DFT results

[optB88-vdW//r2SCAN+rVV10] clean TiN (100) facet, reaction ZnEt2 → ZnEt* + Et* (ZnEt2 = diethylzinc) at a full inhibitor layer of aniline (bound by aniline → C6H6N* + ½ H2; 4.5 per nm²), 1.78 nm² supercell (remark: not checked against measurements): transition-state energy relative to the separated reactants = 1.57 eV, Ea from the adsorbed state = 2.13 eV, ΔETS, inhibited minus uninhibited surface, each at its best site = 1.40 eV, reaction energy from the separated reactants to the adsorbed products = 1.50 eV
[transition-state theory on rev-vdW-DF2//r2SCAN+rVV10] clean ruthenium (0001) surface, reaction C4H10N* + H2 → BuNH2 + H* at a full inhibitor layer of butylamine (bound by BuNH2 → C4H10N* + ½ H2; 2.5 per nm²), lateral cell area 1.57 nm², under 10 Pa of gas (remark: r2SCAN+rVV10 missed its lab check on layers' densities and losses; a lower path may exist; the loss may only thin the layer): log₁₀ of the net reaction rate per surface site (s⁻¹) at 150 °C, side reactions ignored = 0.0, log₁₀ of the net reaction rate per surface site (s⁻¹) at 250 °C, side reactions ignored = 0.7, log₁₀ of the net reaction rate per surface site (s⁻¹) at 350 °C, side reactions ignored = 1.2, log₁₀ of the net reaction rate per surface site (s⁻¹) at 450 °C, side reactions ignored = 1.6